Simulation summary

With HSE06, we obtain for CsRb2CrH6 (space group Fm-3m, cubic) a calculated band gap of 4.39 eV.

Calculations on Mn2TaO5 (space group Cmcm, orthorhombic) with r²SCAN+U yield a magnetisation of 1.03 T and a spin polarisation at Fermi level of 100 %.

With r²SCAN+rVV10, we obtain for PbZnBr4 (space group I41/amd, tetragonal) an electron density of states mass of 3.0 m_e, an effective density of conduction states at 300 K of 1.3e+20 per cm³, a distance to the next conduction band of 0.00 eV, a hole mass of 1.1 m_e, a hole density of states mass of 3.4 m_e and an effective density of valence states at 300 K of 1.6e+20 per cm³.

Calculations on BaAu3Ge (space group P4/nmm, tetragonal) with r2SCAN yield a nearest neighbours (Au–Ge) of 2.54 Å and a nearest neighbours (Ba–Au) of 3.41 Å.

With r²SCAN+rVV10 shifted to the HSE06 gap, we obtain for TlFeSe2 (space group C2/m) a refractive index at long wavelengths of 3.00, an electronic permittivity of 9.03, a refractive index at 589 nm of 3.99, a birefringence at long wavelengths of 0.171, a birefringence at 589 nm of 0.356 and an onset of direct absorption at 1 per μm of 1.97 eV.

With r2SCAN, we obtain for YMnNiGe2 (space group I-4m2, tetragonal) a net magnetic moment of 0.82 μB per atom.

Calculations on RbIrS2 (space group R3m, rhombohedral) with HSE06 yield a calculated least direct gap of 2.45 eV, a calculated band gap with spin-orbit coupling of 2.31 eV and a calculated least direct gap with spin-orbit coupling of 2.41 eV.

Calculations on Ni2Pt3Cu3 (space group Immm) with r2SCAN yield a sizes of spin moments (with spin-orbit coupling, Ni) of 0.82 μB.

Calculations on K2TlPu3O12 (space group R-3m) with r²SCAN+U yield a nearest neighbours (Pu–O) of 1.79 Å, a nearest neighbours (K–O) of 2.79 Å and a nearest neighbours (Tl–O) of 3.01 Å.

With r2SCAN, we obtain for Ba2AuIn3Al4 (space group P-4m2, tetragonal) a reflectance (450 nm) of 59 %, a reflectance (550 nm) of 59 %, a reflectance (633 nm) of 59 % and a reflectance (650 nm) of 59 %.

With r2SCAN, we obtain for La7Co2In3 (space group Cmmm) a unscreened plasma energy of free electrons of 2.61 eV, a least unscreened plasma energy over polarisations of 1.71 eV, a lowest plasmon of 10.93 eV, a plasmonic quality −ε1/ε2 at 633 nm of 0.12, a sunlight absorbed by an opaque piece of 40 % and a daylight through a 10 nm film of 25 %.

Calculations on CuP4Se3I (space group Cmce, orthorhombic) with r²SCAN+rVV10 yield a mean Bader basin volume (Cu) of 14.8 Å³, a mean Bader basin volume (P) of 21.0 Å³, a mean Bader basin volume (Se) of 30.7 Å³ and a mean Bader basin volume (I) of 40.5 Å³.

With r²SCAN+rVV10, we obtain for C12H10ClFN2O2 (space group P-1, triclinic) a nearest neighbours (C–C) of 1.38 Å and a nearest neighbours (C–Cl) of 1.74 Å.

Calculations on Sc2HfP3 (space group C2/m, monoclinic) with r2SCAN yield an interband ε2 (3 eV) of 12 and an interband ε2 (5 eV) of 9.4.

Calculations on Cs2LiGeBr5 (space group Cmc21) with r²SCAN+rVV10 yield a mean Bader charge (Cs) of 0.84 e, a mean Bader charge (Li) of 0.90 e, a mean Bader charge (Ge) of 1.01 e and a mean Bader charge (Br) of -0.72 e.

Calculations on Ag2AuGaF6 (space group C2/m, monoclinic) with r2SCAN yield an electron density of states mass of 1.1 m_e, an effective density of conduction states at 300 K of 3e+19 per cm³, a distance to the next conduction band of 3.57 eV, a hole mass of 3.6 m_e, a hole density of states mass of 6.7 m_e and an effective density of valence states at 300 K of 4.3e+20 per cm³.

With r2SCAN, we obtain for Au5In4Sn (space group I4/m, tetragonal) an interband ε2 (3 eV) of 4.5 and an interband ε2 (5 eV) of 3.5.

Calculations on Ru5Ir3 (space group Cmmm, orthorhombic) with r2SCAN yield a resistivity times mean free path along worst axis of 4.51 ×10⁻¹⁶ Ω m².

With r²SCAN+U, we obtain for BaNi(CO3)2 (space group R-3, rhombohedral) an electrons per atom (filled shells, Ba 5p) of 6.0, a band centre from the valence band top (filled shells, Ba 5p) of -10.68 eV, an electrons per atom (filled shells, Ni 3d) of 8.2, a band centre from the valence band top (filled shells, Ni 3d) of -2.48 eV, an electrons per atom (filled shells, C 2p) of 1.4 and a band centre from the valence band top (filled shells, C 2p) of -6.18 eV.

With r²SCAN+rVV10, we obtain for La8SbP3Te4 (space group R-3m, rhombohedral) a field gradient Vzz (Sb) of 1.83 ×10²¹ V/m², a field gradient's asymmetry (Sb) of 0.00, a quadrupole coupling size (Sb) of 24.0 MHz, a highest NQR line (Sb) of 7.21 MHz, a field gradient Vzz (P) of 0.38 ×10²¹ V/m² and a field gradient's asymmetry (P) of 0.26.

With r²SCAN+rVV10, we obtain for C12H20CuN10O6 (space group P-1, triclinic) a nearest neighbours (N–H) of 1.01 Å, a nearest neighbours (C–H) of 1.08 Å, a nearest neighbours (O–N) of 1.23 Å, a nearest neighbours (C–N) of 1.30 Å, a nearest neighbours (N–N) of 1.37 Å and a nearest neighbours (Cu–N) of 1.94 Å.

With r²SCAN+U, we obtain for SrVO3 (space group P4/mbm, tetragonal) a mean Bader basin volume (Sr) of 15.1 Å³, a mean Bader basin volume (V) of 6.7 Å³ and a mean Bader basin volume (O) of 11.9 Å³.

With r²SCAN shifted to the HSE06 gap, we obtain for Rb3AcNb2O8 (space group P-3m1, trigonal) a refractive index at long wavelengths of 1.76, an electronic permittivity of 3.10, a refractive index at 589 nm of 1.79, a birefringence at long wavelengths of 0.059, a birefringence at 589 nm of 0.062 and a Abbe number of 39.

Calculations on Cs2MgCdAs2 (space group P-4m2, tetragonal) with r²SCAN+rVV10 yield an electron density of states mass of 0.31 m_e, an effective density of conduction states at 300 K of 4.4e+18 per cm³, a distance to the next conduction band of 0.48 eV, a hole mass of 0.61 m_e, a hole density of states mass of 1.8 m_e and an effective density of valence states at 300 K of 5.9e+19 per cm³.